First-principles data

1. subsurface interstitial N under the Sc-terminated ScSi(010) surface, axes c < a < b, the most weakly bound atom of an adsorbed layer of 5.2 N atoms/nm² (3 per cell), with the others left on the surface, most stable site 2.15 to 4.3 Å deep: rev-vdW-DF2 height h of N above the top atoms of the bare surface -3.31 Å, shortest N–Si distance 1.84 Å, shortest N–Sc distance 2.14 Å, d(N–N) to the nearest other atom of the adlayer 4.34 Å, Bader charge on N -1.87 e
2. subsurface interstitial N under the Al-terminated NiAl(100) surface, the most weakly bound atom of an adsorbed layer of 10.6 N atoms/nm² (7 per cell), with the others left on the surface, most stable site 2.15 to 4.3 Å deep: rev-vdW-DF2 height h of N above the top atoms of the bare surface -2.61 Å, shortest N–Ni distance 1.95 Å, shortest N–Al distance 1.96 Å, d(N–N) to the nearest other atom of the adlayer 4.28 Å, Bader charge on N -2.16 e
3. interstitial nitrogen beneath the stepped Ir(211) surface, adsorbate density 9.6 N nm⁻² (7/cell), lowest-energy position of the weakest-bound atom for depths from 2.15 to 4.3 Å, remaining adsorbates on the surface: rev-vdW-DF2 height h of N above the top atoms of the bare surface -2.93 Å, shortest N–Ir distance 1.93 Å, d(N–N) to the nearest other atom of the adlayer 4.35 Å, Bader charge on N -0.81 e
4. adsorbed N on Si-terminated tetragonal WSi2(112), N coverage 4.8 atoms/nm² (4 per cell), most weakly bound adatom at its most stable site, the rest staying adsorbed: rev-vdW-DF2 height h of N above the top atoms of the bare surface 0.31 Å, shortest N–Si distance 1.69 Å, shortest N–W distance 2.14 Å, d(N–N) to the nearest other atom of the adlayer 2.43 Å, Bader charge on N -1.89 e
5. the transition state for diffusion of N into the Cu(110) surface, 1.8 N atoms/nm², between its most stable site on the surface and that up to 2.15 Å deep: rev-vdW-DF2 height h of N above the top atoms of the bare surface -0.38 Å, shortest N–Cu distance 1.86 Å, Bader charge on N -1.02 e
6. N at a subsurface interstitial site of the C54-phase TiSi2(131) surface terminated by both Si and Ti, axes a < b < c, the most weakly bound atom of an adsorbed layer of 5.4 N atoms/nm² (4 per cell), with the others left on the surface, most stable site 2.15 to 4.3 Å deep: rev-vdW-DF2 height h of N above the top atoms of the bare surface -3.17 Å, shortest N–Si distance 1.74 Å, shortest N–Ti distance 1.91 Å, d(N–N) to the nearest other atom of the adlayer 4.82 Å, Bader charge on N -2.07 e
7. N/Ni(111) (ferromagnetic), N coverage 4.2 atoms/nm² (2 per cell), most weakly bound adatom at its most stable site, the rest staying adsorbed: rev-vdW-DF2 height h of N above the top atoms of the bare surface 1.08 Å, shortest N–Ni distance 1.76 Å, d(N–N) to the nearest other atom of the adlayer 4.28 Å, Bader charge on N -0.70 e, slab magnetic moment change -3.5 μB